Task: estimate the PET-MAD-S 1.6+D3(BJ) (machine-learned potential) result for S1 Se1 W1 in P-3m1.
Answer: ΔE_f -0.81 eV/atom

Task: estimate the DFT (LDA) result for Au2AgSn in Cmcm (remark: doubtful: it includes the strain energy of another functional's geometry).
Answer: ΔE_f -0.07 eV/atom

Q: What does DFT (PBEsol) give for Ge1 Si3 in Cc?
A: The ΔE_f is 0.13 eV/atom.

Q: What does WC give for Ge2 Si4 W3 in I4/mmm (remark: doubtful: it includes the strain energy of another functional's geometry)?
A: The ΔE_f is -0.24 eV/atom.

Q: What does PBEsol+D3(BJ) give for Au1 In1 Se1 Te1 in R3m (remark: doubtful: it includes the strain energy of another functional's geometry)?
A: The ΔE_f is -0.06 eV/atom.

Task: estimate the DFT (PBEsol) result for Al1 Ga1 In2 O6 in Cm.
Answer: ΔE_f -1.96 eV/atom

Task: estimate the DFT (PBEsol) result for Al4 Ga2 P3 Sb3 in Pm.
Answer: ΔE_f -0.24 eV/atom

Task: estimate the DFT (PBEsol) result for Fe5Co4Pd in P4/mmm.
Answer: ΔE_f -0.01 eV/atom

Q: What does DFT (PBE) give for In2 P2 Sr1 in P6_3/mmc (remark: doubtful: it includes the strain energy of another functional's geometry)?
A: The ΔE_f is -0.64 eV/atom.

Q: What does MACE-MPA-0 (machine-learned potential) give for Co3 Nb2 Ru1 Ti2 in Fmmm (remark: doubtful: it relaxed to a cell whose proportions differ from the given one's by over 8%)?
A: The ΔE_f is -0.25 eV/atom.

Q: What does revPBE+D3 give for Al3 Ga1 O6 in Cm?
A: The ΔE_f is -2.68 eV/atom.

Task: estimate the DFT (PBE) result for cubic SnO2 in Pa-3 (remark: doubtful: it includes the strain energy of another functional's geometry).
Answer: ΔE_f -1.54 eV/atom
When SnO2 (rutile, P42/mnm) is measured, the formation enthalpy is -138.8 kcal/mol, or -2.006 eV/atom.

Task: estimate the DFT (PBEsol) result for Mg3ZnCd2S3Se3 in P31m.
Answer: ΔE_f -0.98 eV/atom

Q: What does DFT (LDA) give for Al1 O3 Y1 in R-3c (remark: doubtful: it includes the strain energy of another functional's geometry)?
A: The ΔE_f is -3.81 eV/atom.
Experimentally, Al1 O3 Y1 (perovskite, Pnma) has a formation enthalpy of -1813.4 kJ/mol (298 K).

Task: estimate the DFT (PBEsol) result for ZnSc2S4 in Fd-3m.
Answer: ΔE_f -1.63 eV/atom

Q: What does DFT (PBEsol) give for FeCo2O4 in Fd-3m?
A: The ΔE_f is -1.10 eV/atom.

Q: What does revPBE give for Ca1 Se2 Te2 Y2 in P2/m (remark: doubtful: it includes the strain energy of another functional's geometry)?
A: The ΔE_f is -1.67 eV/atom.

Task: estimate the rVV10 result for Ge2 Sb1 Sc1 Se5 in P3m1.
Answer: ΔE_f -0.64 eV/atom

Task: estimate the DFT (LDA) result for LaNi2Ge2 in I4/mmm (remark: doubtful: it includes the strain energy of another functional's geometry).
Answer: ΔE_f -0.73 eV/atom

Task: estimate the MACE-MPA-0 (machine-learned potential) result for Co1 Mn1 Sn2 in Fm-3m (remark: not the ground state).
Answer: ΔE_f 0.24 eV/atom

Task: estimate the optB86b-vdW result for Al2 As1 In5 P6 in Imm2 (remark: doubtful: it includes the strain energy of another functional's geometry).
Answer: ΔE_f -0.30 eV/atom

Task: estimate the MACE-MPA-0 (machine-learned potential) result for Ge2 Ir3 Pt1 Si2 in Pm.
Answer: ΔE_f -0.53 eV/atom

Q: What does PBEsol+D3(BJ) give for S1 Se1 Zn2 in P6_3mc (remark: doubtful: it includes the strain energy of another functional's geometry)?
A: The ΔE_f is -0.70 eV/atom.

Q: What does DFT (r2SCAN) give for Al7 As4 Ga2 In1 Sb6 in Pm?
A: The ΔE_f is -0.34 eV/atom.

Task: estimate the DFT (PBE) result for Ag1 Au1 in R-3m.
Answer: ΔE_f -0.03 eV/atom
In experiments on Ag0.5Au0.5 (alloy, Fm-3m), the formation enthalpy is -0.95 kcal/mol (solid solution).

Task: estimate the DFT (LDA) result for Hf1 Si6 Ta2 in C222 (remark: doubtful: it includes the strain energy of another functional's geometry).
Answer: ΔE_f -0.60 eV/atom

Task: estimate the SevenNet-l3i5 (machine-learned potential) result for Ti2SO3 in Amm2.
Answer: ΔE_f -2.46 eV/atom

Q: What does r²SCAN+rVV10 give for Hf1 N8 Ti6 Zr1 in P2/m (remark: doubtful: it includes the strain energy of another functional's geometry)?
A: The ΔE_f is -2.03 eV/atom.

Task: estimate the DFT (PBEsol) result for Co4 Si4 Ti1 V3 in Pm.
Answer: ΔE_f -0.72 eV/atom

Q: What does PBE+D3(BJ) give for As1 Ga6 P3 Sb2 in C2 (remark: doubtful: it includes the strain energy of another functional's geometry)?
A: The ΔE_f is -0.24 eV/atom.

Task: estimate the DFT (PBE) result for Cd1 K1 Sb1 in P4/nmm (remark: doubtful: it includes the strain energy of another functional's geometry).
Answer: ΔE_f -0.40 eV/atom

Q: What does MACE-MPA-0 (machine-learned potential) give for Al8 As1 P3 Sb4 in R3m?
A: The ΔE_f is -0.31 eV/atom.